* Zn6Te5O (P31m): r2SCAN hole mass (harmonic mean over directions) 0.250 m_e
* HgSTe4 (Pmmn): WC (remark: doubtful) density of states within about 0.4 eV of the Fermi level 0.557 states/eV per atom
* Ag3HBr2 (P-3m1): PBE formation energy -0.1 eV/atom
* NiCuAl4 intermetallic (P4/mmm, No. 123): SevenNet-l3i5 (machine-learned potential) (remark: without LO-TO splitting) highest zone-center phonon frequency 389 cm-1
* ordered Na0.5Li0.5NbO3 (R3, No. 146): mBJ mean electron effective mass 1.78 m_e
* BaSnCO (P3m1, No. 156), at 1 GPa: PBE volume 22 Å³/atom
* indium aluminum oxide (InAlO3) (R3c, No. 161): r2SCAN (remark: doubtful) lattice constant c 13.32 Å
* wurtzite cadmium(II) sulfide: PBEsol energy relative to the zinc blende structure -1.66 meV/atom
* Sb4S3Se3 (Pm), +1% uniaxial strain along [010]: r2SCAN+D3(BJ) lattice constant a 11.31 Å, lattice constant b 3.953 Å, lattice constant c 11.68 Å, density 5.216 g/cm³, mean distance to the nearest neighbour 2.573 Å, shortest distance from S to its first shell of neighbours 2.460 Å
* lead hafnium titanium oxide (Pb3HfTi2O9) (Pm, No. 6): MACE-MPA-0 (machine-learned potential) shear modulus (Hill average) 28.57 GPa, Young's modulus (Hill average) 73.79 GPa, Poisson's ratio (Hill average) 0.291, longitudinal speed of sound in a polycrystal 3.482 km/s, transverse speed of sound in a polycrystal 1.889 km/s, elastic Debye temperature 258.1 K
* TaWNi6 intermetallic (P-6m2, No. 187): PBEsol volume 12 Å³/atom
* cobalt platinum silicide (Co3PtSi4) (R3, No. 146): PET-OMat-S (machine-learned potential) lowest optical phonon at the zone centre (negative if imaginary) 99.18 cm⁻¹